DFT results

formula	system	functional	remark	result
amorphous gallium zinc oxide with an atomic Ga:Zn ratio of 1:5	O atom (bonded to 2 Ga and 1 Zn; to 1 Ga and 2 Zn without the defect; 3.87 Å from the defect) at interstitial H (charge -1; as a hydroxyl; nearest metals Zn at 2.4 Å, Zn at 2.6 Å, Zn at 2.7 Å, Zn at 2.7 Å and Zn at 2.7 Å)	r2SCAN meta-GGA	not checked against measurements; a learned potential made the glass; metals trap two of the electrons, and in HSE06 such forms are almost never as stable as charge +1; includes a lasting rearrangement of the glass; without the cell's charged background, about 0.2 eV higher per unit of positive charge; with the core hole its sign may differ	O 1s binding energy shift in the initial-state approximation, relative to the O mean in the pristine film -0.21 eV; initial-state contribution to the O 1s binding energy shift, referenced to the same atom with no defect present -0.15 eV
the reaction AlH(EtCp)* → AlH* + (EtCp)* on Al/Ru-terminated RuAl(110)	-	harmonic transition-state theory on r2SCAN+rVV10//rev-vdW-DF2	the same calculation in rev-vdW-DF2 missed its lab check on barriers; an adsorbate's ring lies on the surface, and has nearly left its metal; the slab's lower magnetic state isn't used	log10 of the forward rate constant in s⁻¹ at 200 °C 7.4; log10 of the forward rate constant in s⁻¹ at 300 °C 8.6; log10 of the forward rate constant in s⁻¹ at 400 °C 9.5
antipolar o-phase (Pbca) of HfO2 in which N replaces 3.12% of the host anions and charge-balancing vacancies take up 1.56% of the O sublattice	in its most stable orientation for a coherent match to the (111) plane of the polar polymorph under -2% biaxial strain, Hf32O61N2 supercell	HSE06 on r2SCAN+rVV10 geometries	not checked against measurements	calculated bandgap energy (counting any defect levels) 4.60 eV
T-phase (P42/nmc) ZrO2 (112) film with 8 layers of metal ions and vacuum on both sides	indexing cell: 3.6 × 3.6 × 5.2 Å, adsorbate: O (as peroxide), coverage per face: 1 O per 37 Å² cell	PBEsol on r2SCAN+rVV10 geometries	not checked against measurements; the bare film is only metastable	peroxide formation energy per added O, referenced to the clean slab and O2 (negative = exothermic) -0.510 eV
pre-reaction adduct of NiCl2 and CH3CH(CH3)OH on the gas-phase protolysis path yielding Ni(CH3CH(CH3)O)Cl + HCl	spin multiplicity 3	r2SCAN-D4//ωB97X-D3(BJ)	not checked against measurements	H_rel (298 K, separated reactants as zero) -99.1 kJ/mol
a-InGaZnO (In:Ga:Zn = 1:3:6)	O atom (bonded to 1 In, 1 Ga and 2 Zn; 2.89 Å from the defect) at an O vacancy with one H 2.3 Å away (charge -1; as H on metal; the missing O was bonded to 1 Ga and 3 Zn; the metals nearest to the vacant site are Ga at 1.5 Å, Zn at 1.7 Å, Zn at 1.7 Å, Zn at 2.6 Å and In at 3.4 Å)	r2SCAN meta-GGA	such values missed their lab check; a learned potential made the glass; metals trap two of the electrons, and in HSE06 such forms are almost never as stable as charge +1	¹⁷O C_Q 2.45 MHz; asymmetry parameter of the nuclear quadrupole interaction 0.88
amorphous InGaZnO4 with a low mass density of 4.75 g cm⁻³	O atom (bonded to 2 In and 1 Ga; 2.32 Å from the defect) at interstitial H (charge +1; as a hydroxyl; nearest metals Ga at 2.4 Å, Zn at 2.6 Å, In at 2.7 Å, Ga at 3.2 Å and Zn at 3.3 Å)	r2SCAN meta-GGA	not checked against measurements; a learned potential made the glass; includes a lasting rearrangement of the glass; without the cell's charged background, about 0.2 eV higher per unit of positive charge; with the core hole its sign may differ	O 1s binding energy shift in the initial-state approximation, relative to the O mean in the pristine film -0.32 eV; initial-state contribution to the O 1s binding energy shift, referenced to the same atom with no defect present -0.01 eV
heavily doped InP (F-43m) with 1.56% substitution of In by Tl ([Tl] = 3.1×10²⁰ cm⁻³)	regular array of uncharged dopant atoms, r2SCAN+rVV10-optimized cell of the undoped host, spin-orbit effects omitted	r2SCAN meta-GGA	not checked against measurements	M_rms·V_cell for dopant scattering of electrons (q = 0.93 Å⁻¹, states 0.88 eV from Ec) 76 eV Å³